crystal	space group	case	theory	remark	result
CdGa2SiAs4	I-42m	-	WC	-	formation energy -0.20 eV/atom
Li3NbO4	Pmn21	(110) surface, 8.5 Å film	PBEsol	-	EA 1.24 eV
Pt3Pd2Zn4	P-3m1, no. 164	(0001) face, 8.0 Å thin film	HSE06	doubtful	DOS within ~0.2 eV of E_F 0.207 states/eV per atom
Cu8LiZn5	C2/m, no. 12	-	PBEsol	-	DOS within ~0.4 eV of E_F 0.270 states/eV per atom; shear modulus (VRH average) 42.60 GPa; Young's modulus E in the Hill approximation 115.1 GPa; Γ-point frequency of the computational cell's topmost phonon branch 434.5 cm-1; formation energy referenced to the Immm phases of Cu4Zn3 and Cu4Li3 -19.80 meV/atom; Poisson's ratio (Hill) 0.351